{"formula": "Mo₄SSeTe₆", "sg": "#6", "xc": "vdW-DF-cx", "remark": "doubtful: it includes the strain energy of another functional's geometry", "ΔE_f [eV/atom]": -0.37}
{"formula": "Ca2ZnN2", "sg": "I4/mmm", "case": "neutral Zn-on-Ca antisite, 25-atom cell", "xc": "DFT-PBEsol", "mean radial displacement of the defect's first coordination shell (positive outward) [Å]": -0.073, "maximum displacement of a host atom from its unrelaxed position [Å]": 0.080}